Calculated properties

## Ba2KO (0 1 0) in Cmme
DFT (r2SCAN) results
remark: on the Ba side of (010), next to Ba
r2SCAN NH3* dissociation barrier: 1.00 eV
r2SCAN activation energy for NH3 dissociation from the gas phase: 0.48 eV
r²SCAN co-adsorption energy of adjacent NH3 fragments: -1.57 eV
r2SCAN transition-state energy for NH3 dissociation: 0.483 eV

## Bi2AlIn (1 0 2) in I-42d
DFT (r2SCAN) results
remark: on (102), N next to Al, H to Bi
r2SCAN NH3* dissociation barrier: 1.60 eV
r2SCAN activation energy for NH3 dissociation from the gas phase: 0.32 eV
r²SCAN co-adsorption energy of adjacent NH3 fragments: -0.28 eV
r2SCAN transition-state energy for NH3 dissociation: 0.317 eV

## Ta4C3N (1 0 0) in Pm-3m
DFT (r2SCAN) results
remark: on the TaC side of (100), N next to Ta, H to C and Ta
r2SCAN NH3* dissociation barrier: 1.12 eV
r2SCAN activation energy for NH3 dissociation from the gas phase: 0.04 eV
r2SCAN transition-state energy for NH3 dissociation: 0.041 eV

## HfCo3 in Pm-3m, (111) surface
DFT (r2SCAN) results
remark: on (111), N next to Hf, H to Co and Hf
r2SCAN NH3* dissociation barrier: 0.71 eV
r2SCAN transition-state energy for NH3 dissociation: -0.449 eV